Calculated properties

r2SCAN predicts that Al₈Fe₄Sc(111) surface in I4/mmm has a surface energy of 1.8 J/m2.